At the ωB97X-D3(BJ) level, gaseous SbCl2(OtBu)⁺ (doublet, cation of: (tert-butoxo)dichloroantimony) (remark: the ion is at best metastable) shows a stockholder (Hirshfeld) charge on Sb of 0.67 e, a Hirshfeld q$_{min}$(Cl) of -0.07 e, a maximum Hirshfeld partial charge among the Cl atoms of -0.06 e, a total Hirshfeld charge of the OC(CH₃)₃ fragment of 0.47 e, a Hirshfeld spin on Sb of 0.03 and a lowest Hirshfeld spin population on a single Cl atom of 0.00.